Computed values

According to LAK, N (space group Immm) (at 3 GPa) (remark: doubtful) has a hole effective mass (harmonic mean over directions) of 3.192 m_0.
According to LDA, BaAgAlF6 (space group P312) (at 3 GPa) (remark: doubtful) has a hole effective mass (harmonic mean over directions) of 7.079 m_0.
According to GGA-PBEsol, wurtzite cadmium telluride (+1.5% shear deformation between [0001] and [11-20]) has a hole effective mass (harmonic mean over directions) of 0.168 m_0, a strain energy per atom of 0.267 meV atom⁻¹ and a shear stress of 0.177 GPa. Experiment gives unstrained CdTe (zincblende, F-43m) a hole mass of 0.75 m_e (300 K).
At the rev-vdW-DF2 level, ordered Mo0.5W0.5S1.75Te0.25 (space group P3m1, trigonal) shows a hole effective mass (harmonic mean over directions) of 1.227 m_0.
According to GGA-PBEsol, B7As3Sb4 (space group R3, rhombohedral) has a hole effective mass (harmonic mean over directions) of 0.226 m_0.
According to GLLB-SC, ordered Mg0.25Zn0.75Se0.25S0.25Te0.5 (space group Cm, monoclinic) has a hole effective mass (harmonic mean over directions) of 0.310 m_0.
At the mTASK level, C14N2H6TeSe (space group P1) (remark: doubtful) shows a hole effective mass (harmonic mean over directions) of 0.507 m_0.
At the r²SCAN level, zinc oxide (space group R3m, rhombohedral) (-2% (10-10) biaxial strain) shows a hole effective mass (harmonic mean over directions) of 0.567 m_0, a strain energy per atom of 5.541 meV atom⁻¹ and an average in-plane normal stress (+ tensile, − compressive) of -3.703 GPa. In experiments on unstrained ZnO (wurtzite, P63mc), the hole mass is 0.59 m_e (single value).
At the r2SCAN+D3(BJ) level, C6F4I2 (space group P21/c, monoclinic) shows a hole effective mass (harmonic mean over directions) of 1.843 m_0.
According to r²SCAN, Na2AgTlF6 (space group R3, rhombohedral) (-1% (11-20) biaxial strain) (remark: doubtful) has a hole effective mass (harmonic mean over directions) of 8.286 m_0.
At the r2SCAN+rVV10 level, C20H16Cl4Cu4As4 (space group P-1, triclinic) (remark: doubtful) shows a hole effective mass (harmonic mean over directions) of 6.661 m_0.
According to GGA-PBEsol, PbTaNbV2O11 (space group R3m, rhombohedral) (-1% (0001) biaxial strain) (remark: doubtful) has a hole effective mass (harmonic mean over directions) of 1.976 m_0.
At the HSE level, manganese(II) chloride (space group P4/nbm, tetragonal) (remark: doubtful) shows a hole effective mass (harmonic mean over directions) of 2.006 m_0.
At the GGA-PBEsol level, KIBr2 (space group P63/mmc) shows a hole effective mass (harmonic mean over directions) of 1.880 m_0, a c11 of 8.52 GPa, a c12 of 6.35 GPa, a c13 of 8.59 GPa and a c33 of 21.78 GPa.
According to mTASK, Na2PtC6N6 (space group P-31m, trigonal) (remark: doubtful) has a hole effective mass (harmonic mean over directions) of 4.542 m_0.
At the r²SCAN level, PbHfSiO5 (space group C2/c, monoclinic) shows a hole effective mass (harmonic mean over directions) of 1.230 m_0.